NH3 adsorbate on a clean CoSi2(111) substrate ending in a Si/Co/Si trilayer, undissociated, 0.91 molecules/nm²; vdW-DF2; shortest adsorbate–surface N–Si distance 2.07 angstrom
clean a-InGaZnO4 slab, Sn atom (bonded to 4 N, and to 2 O of the surface) of intact adsorbed Sn(NMe2)4, adsorbed at a surface density of 0.86 × 10¹⁴ per cm²; r²SCAN+rVV10 (remark: one small patch, and a learned potential made the glass); shortest Sn–N bond 2.07 angstrom; longest Sn–N bond length 2.39 angstrom; shortest Sn–O bond length to the surface 2.08 angstrom; maximum Sn–O bond distance to the substrate 2.28 angstrom; perpendicular height above the outermost heavy atom of the adsorbate-free substrate 0.5 angstrom
amorphous In-Ga-Zn-O (In:Ga:Zn = 2:1:1), O atom (bonded to 1 In and 2 Ga; 3.37 Å from the defect) at an O vacancy (charge 0; the missing O was bonded to 1 In and 2 Ga; nearest metals Ga at 1.6 Å, Ga at 1.6 Å, In at 2.1 Å, Zn at 3.2 Å and In at 3.2 Å); LAK on r²SCAN geometries (remark: such values missed their lab check; a learned potential made the glass; the sign means little, as η is near 1); ¹⁷O quadrupole coupling C_Q (eQV_zz/h) 4.65 MHz
h-boron nitride, fluorine interstitial; DD-RSH-CAM (remark: a lower state may be missing; a further charge may be stable; this method missed its lab check); max. stable charge state q 1 e; lowest stable defect charge state -1 e